Compound  System  Theory  Remark  Result
SiH3N(C(CH3)(NCH3))(CH3)* → SiH2N(C(CH3)(NCH3))(CH3)* + H* on the Co/Si-terminated CoSi2(110) surface  -  rev-vdW-DF2  it probably has a faster way to split  Si-H distance in the transition state (breaking bond) 1.54 Å; magnitude of the transition state's imaginary frequency (rigid slab) 260 cm-1; net Bader charge on the adsorbate in the transition state -0.26 e; zero-point correction to the forward barrier -0.05 eV
SiH2I2* scission to SiHI2* + H* over Ni-terminated δ-phase Ni2Si (100) (lattice axes b < a < c) carrying 2.9 preadsorbed PF3 per nm²  1.05 nm² cell  rev-vdW-DF2  the layer rearranges into a higher form than its reference, and a lower one may exist  Si-H distance in the transition state (breaking bond) 1.97 Å; magnitude of the transition state's imaginary frequency (rigid slab) 302 cm-1; net Bader charge on the adsorbate in the transition state 0.13 e; zero-point correction to the forward barrier -0.07 eV
SiH2Cl2* ⟶ SiHCl2* + H* on a 6.3 nm⁻² Cl-precovered, Si-terminated PtSi(011) surface (b < a < c)  1.58 nm² cell  rev-vdW-DF2  the surface itself rearranges  Si-H distance in the transition state (breaking bond) 1.77 Å; magnitude of the transition state's imaginary frequency (rigid slab) 117 cm-1; net Bader charge on the adsorbate in the transition state 0.16 e; zero-point correction to the forward barrier -0.04 eV
the reaction SiH4* → SiH3* + H* on Si-terminated NbSi2(10-12) precovered with 6.5 Br per nm²  1.53 nm² cell  rev-vdW-DF2  the surface itself rearranges  Si-H distance in the transition state (breaking bond) 2.17 Å; magnitude of the transition state's imaginary frequency (rigid slab) 477 cm-1; net Bader charge on the adsorbate in the transition state -0.48 e; zero-point correction to the forward barrier -0.04 eV
SiHCl3* ⟶ SiCl3* + H* on a 5.1 nm⁻² F-precovered, Si-terminated IrSi(011) surface (b < a < c)  1.57 nm² cell  rev-vdW-DF2  -  Si-H distance in the transition state (breaking bond) 1.68 Å; magnitude of the transition state's imaginary frequency (rigid slab) 117 cm-1; net Bader charge on the adsorbate in the transition state 0.14 e; zero-point correction to the forward barrier -0.02 eV
the reaction SiH3CH3* → SiH2CH3* + H* on Si-terminated Mo3Si(110) precovered with 3.7 PF3 per nm²  1.35 nm² cell  rev-vdW-DF2  the saddle has no imaginary mode on a rigid slab; the layer rearranges into a higher form than its reference, and a lower one may exist  Si-H distance in the transition state (breaking bond) 1.64 Å; net Bader charge on the adsorbate in the transition state -0.37 e; zero-point correction to the forward barrier -0.04 eV
dissociation of adsorbed SiH2I2 into SiHI2* and H* on the Co/Si-terminated (100) surface of CoSi at a Cp precoverage of 1.9 nm⁻²  1.56 nm² cell  rev-vdW-DF2  -  Si-H distance in the transition state (breaking bond) 2.59 Å; magnitude of the transition state's imaginary frequency (rigid slab) 429 cm-1; net Bader charge on the adsorbate in the transition state -0.34 e; zero-point correction to the forward barrier -0.06 eV